DFT results

compound & symmetry & method & result \\
\hline
Sr$_3$MnRuO$_7$ & I4mm & r2SCAN+U & volume per atom 12.9 Å³ per atom \\
CaNi$_3$Ga$_2$ & P6/mmm & DFT (r2SCAN) & theoretical bandgap energy 0.00 eV \\
AuGeSi & Amm2 & DFT (r2SCAN) & stiffness matrix element C$_{11}$ 97.9 GPa; stiffness matrix element C$_{12}$ 18.9 GPa; stiffness matrix element C$_{13}$ 119 GPa; stiffness matrix element C$_{22}$ 123 GPa; stiffness matrix element C$_{23}$ 46.4 GPa; stiffness matrix element C$_{33}$ 215 GPa \\
MgHfZrZn & P4mm & DFT (r2SCAN) & first-neighbor distance r(Mg–Zn) 2.80 Å; first-neighbor distance r(Zr–Zn) 2.94 Å; Hf–Hf nearest-neighbor distance 3.13 Å \\